First-principles data

| formula | symmetry | case | method | remark | result |
|---|---|---|---|---|---|
| Hg2Mg3SSe4 | R3m | - | LDA | doubtful: the gap is so narrow that the bands may be crossed or inverted | computed E_gap 0.05 eV |
| In3AlSbP2As | Ima2 | - | HSE06 | - | lattice parameter a 8.466 angstrom; unit cell dimension b 8.516 angstrom; c 12.02 angstrom; D_calc 4.830 g/cm3; average nearest-neighbour interatomic distance 2.544 angstrom; d_min(Al–first shell) 2.443 angstrom |
| Mg3CdZn3O7 | R3m, #160 | -1.2% biaxial strain in the (0001) plane | PBEsol | - | computed E_gap 0.55 eV |
| Au2GaSe3 | Cc, #9 | - | HSE06 | doubtful: it includes the strain energy of another functional's geometry | ΔHf -0.21 eV per atom |
| YBiO2Se | Cmcm | +2.4% biaxial strain in the (100) plane | M06-SX | - | computed E_gap 2.38 eV |
| germanium monosulfide | Amm2, #38 | - | LDA | - | density of states N(E) averaged over approximately EF ± 0.2 eV 0.074 states/eV per atom |
| Rb2Sc2Bi2S | I4/mmm, #139 | on the lattice of Cs2Sc2Bi2S | HSE06 | - | density of states N(E) averaged over approximately EF ± 0.2 eV 0.134 states/eV per atom |
| B2 PtAl | - | - | GW (G0W0 from PBEsol) | - | density of states N(E) averaged over approximately EF ± 0.2 eV 0.337 states/eV per atom; mean Fermi velocity ⟨vF⟩ 10.04 10⁵ m/s |